Simulation summary

PBEsol ΔSCF on r2SCAN+rVV10 geometries predicts that a surface Ti atom (bonded to 5 N, and to C of the adsorbate; level with the adsorbate-free surface's top heavy atom) beside intact adsorbed acetylacetone (enol) on bare TiN (100) substrate (adsorption density 0.86 nm⁻²) (remark: its lab check passed, but had no case like this; its calibration, in a metal, may not carry over) has a core-level Ti 2p3/2 binding energy (from the Fermi level, calibrated to one measured line) of 454.87 eV.
r2SCAN predicts that N occupying the oxygen site in amorphous 10:1:1 In-Ga-Zn oxide (fourfold O site in the pristine host, with Ga at 1.86 Å and In at 2.18, 2.24 and 2.28 Å) (remark: a learned potential made the glass; not checked against measurements, and a related check on crystals missed; one site in one model) has a reaction energy of filling the O vacancy (negative if favourable) (from ½N2, charge 0 when empty and -1 when filled, Fermi level at the conduction band minimum) of 0.08 eV and a reaction energy of filling the O vacancy (negative if favourable) (from ½N2, charge +2 when empty and -1 when filled, Fermi level at the conduction band minimum) of 0.74 eV.
a collision-limit estimate on PBE0-D3(BJ) predicts that the gas-phase reaction Ru(CO)3(tBu-dad) → Ru(CO)2(tBu-dad) + CO (tBu-dad: 1,4-di-tert-butyl-1,4-diazabutadiene) (remark: not checked against measurements; the functionals disagree widely; a ground state's spin is unsure) has a log10 of an upper bound on the high-pressure rate constant in s⁻¹ (200 °C) of 1.6, a log10 of an upper bound on the high-pressure rate constant in s⁻¹ (300 °C) of 4.6 and a log10 of an upper bound on the high-pressure rate constant in s⁻¹ (400 °C) of 6.6.
ωB97M-V//ωB97X-D3(BJ) gives the gas-phase electron-impact dissociative ionization AlClBr + e⁻ → Br⁺ + AlCl + 2e⁻ (remark: not checked against measurements) a thermochemical threshold energy at 0 K of 13.81 eV.
HISS predicts that Cr on Ge's site in diamond-cubic Ge (Fd-3m) (net spin 3 μB at charge -1 and 4 μB at charge -2) (remark: this level is far from its measurements; such values missed their lab check) has a vertical emission energy if radiative (electron capture at charge -1) of 0.14 eV, a vertical photoionization energy (electron release from charge -2) of 0.35 eV, a vertical emission energy if radiative (hole capture at charge -2) of 0.71 eV and a vertical photoionization energy (hole release from charge -1) of 0.93 eV.
r2SCAN on HSE06 geometries predicts that the Si$_{Hf}$ defect in baddeleyite-type HfO$_{2}$ (charge +1, spin 1/2, about C1 symmetry, nucleus: O with 3 Hf at 2.07 to 2.19 Å and 1 O at 2.19 Å, with the most spin) (remark: in a test radical the isotropic part was over 25% off the all-electron value) has an isotropic ¹⁷O hyperfine coupling a of -93.1 MHz and an axial ¹⁷O hyperfine coupling b (A∥ = a + 2b) of -78.0 MHz.
rev-vdW-DF2//r2SCAN+rVV10 gives the reaction CoCp(CO)2 → Co(C5H5)(CO)* + CO (CoCp(CO)2 = dicarbonyl(cyclopentadienyl)cobalt) on amorphous SiO2 with 4.1 OH per nm² (1.45 nm² cell) (remark: not checked against measurements; one patch of a glass that a learned potential made; the slab has a lower form) a reaction energy (from the separated reactants to the adsorbed products) of 1.25 eV, a reaction energy (from the separated reactants to the separated products) of 1.41 eV and a desorption energy of the gaseous product of 0.16 eV.
a collision-limit estimate on CCSD(T)//PBE0-D3(BJ) predicts that the gas-phase reaction Sr(tfac)2 → Sr(tfac) + tfac (tfac: trifluoroacetylacetonato) (remark: not checked against measurements) has a log10 of an upper bound on the high-pressure rate constant in s⁻¹ (200 °C) of -36.3, a log10 of an upper bound on the high-pressure rate constant in s⁻¹ (300 °C) of -26.4 and a log10 of an upper bound on the high-pressure rate constant in s⁻¹ (400 °C) of -19.4.